Simulation summary

Q: What does r²SCAN, of the electrons alone, at long wavelengths give for PtNaCsP2 (Cmcm)?
A: The double refraction is 1.508 and the refractive index (RI) is 3.068.

Task: estimate the the learned potential PET-MAD, at its own relaxed structure and not DFT's result for RhH2 (P-3m1).
Answer: equilibrium volume predicted by a machine-learned interatomic potential 6.76 Å3/atom, MLFF-predicted E_form after MLFF relaxation 0.126 eV/atom and machine-learned force field energy above the hull of competing phases at MLFF-optimised geometries 126 meV atom⁻¹

Q: What does DFT (PBEsol) give for ZrCu3Se4 (P-43m)?
A: The enthalpy of formation is -0.51 eV/atom.

Task: estimate the r²SCAN+rVV10 result for CsAs4O6Br (P6/mmm).
Answer: enthalpy of formation -1.46 eV/atom

Task: estimate the phonons alone in r²SCAN, at 300 K result for strontium digallide (SrGa2) (P6/mmm).
Answer: electron λ_mfp (300 K, r2SCAN) 8.2 nm

Task: estimate the an optimally tuned hybrid (PBE-based, with a spin-orbit correction) result for PdGeS3 (C2/m).
Answer: theoretical Eg,dir − Eg,fund (OT hybrid functional) 0.30 eV

Task: estimate the an optimally tuned hybrid (PBE-based) result for LuNa3Sb2F12 (P3).
Answer: optimally tuned αSR 42.2 % and quadratic spread of the Wannier function used to tune the functional 5.62 Å²

Task: estimate the r²SCAN+rVV10 result for LaSr2P2 (P-3m1).
Answer: atomic volume 35.9 Å3/atom

Task: estimate the hybrid DFT (HSE06) result for NbRu2ScTe2 (P-4m2).
Answer: theoretical VBM–CBM gap 0.97 eV

Q: What does DFT (r2SCAN) give for rock-salt lead sulphide?
A: The density ρ is 7.45 g/cm^3, the energy above the convex hull of competing phases is -367 meV atom⁻¹ and the E_coh per atom is 3.55 eV/atom.
In the lab, it shows a density of 7.6 g/cm³ (cubic, 298 K) and a cohesive energy of 574.2 kJ/mol (standard enthalpy of atomisation at 298 K).

Task: estimate the r²SCAN+rVV10 result for ZrMgN2 (P-6m2).
Answer: maximum eigenvalue of the hole effective-mass tensor 1.44 m0, vertical energy spacing from the valence band edge to the next band below 1.15 eV, minimum interband spacing to the next-higher band over near-edge electron states 0.43 eV, minimum energy spacing between the highest and second-highest valence bands near the band edge 1.08 eV and limited electron density-of-states effective mass 1.69 m0

Task: estimate the hybrid DFT (HSE06) result for NaCl-type cuprous bromide.
Answer: enthalpy of formation -0.35 eV/atom
As measured, CuBr (F-43m) has a formation enthalpy of -104.6 kJ/mol, or -0.5421 eV/atom (298 K).